{"compound": "In diffusion along the coincidence interface of Ir(111) with O-terminated α-quartz SiO2(0001)", "system": "matched at 13:4 surface cells, rotated by 13.9°, SiO2 strained by -0.4% and -0.4%", "method": "r2SCAN meta-GGA", "remark": "this method missed its lab check; an idealized interface; metastable, as the host can rebuild around the defect", "energy of the In interstitial or interstitialcy above the most stable state of In there [eV]": 0.00}